Simulation summary

Compound & Method & Result \\
\hline
orthorhombic RuAs$_{2}$(010)/tetragonal SrAu$_{2}$O$_{4}$(100) interface & r2SCAN+rVV10 & W$_{sep}$ 1.91 J m⁻²; smallest cross-interface atomic separation 1.78 Å; interfacial dipole energy -0.43 eV \\
tetragonal Hf$_{5}$Te$_{4}$(110)/cubic YH$_{2}$(111) interface & r2SCAN+rVV10 & W$_{sep}$ 1.09 J m⁻²; smallest cross-interface atomic separation 2.07 Å; Φ(film) − Φ(substrate) 0.57 eV \\